HSE06 predicts that CuAl2-type AgIn<sub>2</sub> has a density of states within about 0.2 eV of the Fermi energy of 0.361 states/eV per atom.
r2SCAN predicts that the (11-20) Ti<sub>4</sub>ZnGeC<sub>2</sub> surface in P-6m2 (4.6 Å thick layer) has a density of states within about 0.2 eV of the Fermi energy of 0.547 states/eV per atom.
BEEF-vdW predicts that the (10-10) IrRhPd surface in P-3m1 (9.4 Å thick layer) has a density of states within about 0.2 eV of the Fermi energy of 1.495 states/eV per atom.
HSE06 predicts that the (100) Sc<sub>5</sub>SeS<sub>5</sub> surface in C2/m (5.5 Å thick layer) has a density of states within about 0.2 eV of the Fermi energy of 0.285 states/eV per atom.
LDA predicts that a (001)-cut slab of PdNi (≈9-Å-thick layer, film plane {311} in the underlying cubic frame) has a density of states within about 0.2 eV of the Fermi energy of 1.583 states/eV per atom, a spin polarization P close to the Fermi level of -71.51 % and a highest spin magnetic moment among all atomic sites of 0.822 Bohr magnetons.
r2SCAN predicts that the (110) ScTiCu<sub>4</sub>Al<sub>2</sub> surface in I4<sub>1</sub>/amd (4.3 Å thick layer) has a density of states within about 0.2 eV of the Fermi energy of 0.775 states/eV per atom.
PBEsol gives the (11-20) ZrNiCuAl surface in P-6m2 (6.2 Å thick layer) a density of states within about 0.2 eV of the Fermi energy of 0.872 states/eV per atom.
HSE06 gives Mg<sub>4</sub>La<sub>2</sub>PtPd in Amm2 a density of states within about 0.2 eV of the Fermi energy of 0.444 states/eV per atom.
r2SCAN predicts that the (11-20) surface of EuPdP in P63/mmc (6.2 Å film) (remark: doubtful) has a density of states within about 0.2 eV of the Fermi energy of 1.445 states/eV per atom.
PBEsol+SOC gives the (100) Co<sub>2</sub>Pt<sub>5</sub>Ni<sub>3</sub> surface in C2/m (4.1 Å thick layer) a density of states within about 0.2 eV of the Fermi energy of 1.517 states/eV per atom, a highest spin magnetic moment among all atomic sites of 2.027 Bohr magnetons and a largest absolute orbital contribution to an atom's magnetic moment of 0.186 Bohr magnetons.
r2SCAN predicts that the (10-11) TiIr<sub>3</sub> surface in P6<sub>3</sub>/mmc (9.6 Å thick layer) has a density of states within about 0.2 eV of the Fermi energy of 0.718 states/eV per atom.
optB88-vdW predicts that the (010) Sc<sub>2</sub>Pt<sub>2</sub>Ga<sub>3</sub>Al surface in Cm (8.4 Å thick layer) has a density of states within about 0.2 eV of the Fermi energy of 0.503 states/eV per atom.